First-principles data

| Formula | Symmetry | Functional | Mean spins with what they induce (Ti) [μB] |
|---|---|---|---|
| Zr$_{2}$TiPdN | P4/mmm, no. 123 | r2SCAN | 0.82 |